| formula | functional | remark | result |
|---|---|---|---|
| cubic HfC(100) with an α-Al(100) overlayer | r2SCAN+rVV10 | - | work of separation 2.17 J/m²; shortest distance across 2.01 Å; contact potential 0.218 eV |
| cubic YPt₃(100) with an orthorhombic Ta₅B₆(111) overlayer | r2SCAN+rVV10 | - | work of separation 4.59 J/m²; shortest distance across 2.09 Å; contact potential -0.814 eV |
| tetragonal Ba₂OTe(001) with a hexagonal Ta₂GaC(0001) overlayer | r2SCAN+rVV10 | this method failed a lab check: work of separation | work of separation 1.02 J/m² |
| cubic ZnS(110) with a C-type Gd₂O₃(110) overlayer | r2SCAN+rVV10 | - | work of separation 1.46 J/m²; shortest distance across 1.93 Å; interface dipole -2.66 eV |
| bilayer of NaInI₄O₁₂ | r2SCAN+rVV10 | - | work of separation 0.847 J/m²; shear stiffness 64.3 GPa/nm; gap between the layers' outermost nuclei 0.580 Å |
| I41/a SrMoO4(001) on I41/a SrWO4(001) | r2SCAN+rVV10 | - | work of separation 1.36 J/m²; shortest distance across 2.56 Å; interface dipole 0.00522 eV |
| P-4m2 AlGaAs2(112) [zincblende (110)] on Pm-3m BaSnO3(110), fit 4 | r2SCAN+rVV10 | - | work of separation 1.66 J/m²; shortest distance across 1.80 Å; interface dipole 1.00 eV |
| Fm-3m Ca(100) on Fm-3m Cu(100), fit 4 | r2SCAN+rVV10 | - | work of separation 2.01 J/m²; shortest distance across 2.64 Å; contact potential -1.72 eV |
| trigonal AlPO₄(0001) with a hexagonal C(0001) overlayer | r2SCAN+rVV10 | this method failed a lab check: work of separation | work of separation 0.228 J/m² |
| SiC(110) (F4̄3m) with a cubic Sc₃InN(110) overlayer | r2SCAN+rVV10 | this method failed a lab check: work of separation | work of separation 3.14 J/m² |
| cubic GeTe(111) with a hexagonal ZnS(101̄0) [4H polytype] overlayer | r2SCAN+rVV10 | - | work of separation 0.453 J/m²; shortest distance across 2.42 Å; interface dipole 0.721 eV |
| cubic LaPb₃(111) with a body-centered cubic Na(110) overlayer | r2SCAN+rVV10 | - | work of separation 0.790 J/m²; shortest distance across 3.11 Å; contact potential -0.738 eV |
| cubic VN(100) with a Mn5Si3-type Y₅Si₃(101̄0) overlayer | r2SCAN+rVV10 | - | work of separation 2.27 J/m²; shortest distance across 2.25 Å; contact potential -0.791 eV |
| rhombohedral RbDyO₂(0001) with a palmierite-type Ba₃V₂O₈(0001) overlayer | r2SCAN+rVV10 | - | work of separation 0.651 J/m²; shortest distance across 2.77 Å; interface dipole 0.926 eV |
| tetragonal CdZnTe₂(100) [zincblende (110)] with a monoclinic MgWO₄(010) overlayer | r2SCAN+rVV10 | - | work of separation 0.243 J/m²; shortest distance across 2.65 Å; interface dipole -0.182 eV |
| Cmcm NiB(110) on P63/mmc Ru(10-10), fit 4 | r2SCAN+rVV10 | - | work of separation 4.82 J/m²; shortest distance across 2.14 Å; contact potential -0.140 eV |